According to transition-state theory on rev-vdW-DF2//r2SCAN+rVV10 (no better than guessing on published processes), the initial uptake of dimethylbis(methylcyclopentadienyl)hafnium with no inhibitor on bare Cu(111) versus amorphous HfO2 with 6.7 OH per nm² (precursor at 10 Pa) (remark: this method missed its lab check on sticking probabilities; first steps on ideal surfaces, not a film's selectivity; one patch of a glass that a learned potential made; the limits are for a further step that takes 1 s or no time; this approach missed its lab check on selectivity; uptake on Cu(111) may be too high; uptake on HfO2 is rough) has a log10 uptake-rate ratio, Cu(111) over HfO2, at 150 °C (lower bound) of -5.4, a log10 uptake-rate ratio, Cu(111) over HfO2, at 250 °C (lower bound) of -3.9, a log10 uptake-rate ratio, Cu(111) over HfO2, at 350 °C (lower bound) of -2.8, an upper limit of the common logarithm of the uptake rate on Cu(111) divided by that on HfO2, 150 °C of -2.3, an upper limit of the common logarithm of the uptake rate on Cu(111) divided by that on HfO2, 250 °C of -1.7 and an upper limit of the common logarithm of the uptake rate on Cu(111) divided by that on HfO2, 350 °C of -1.3.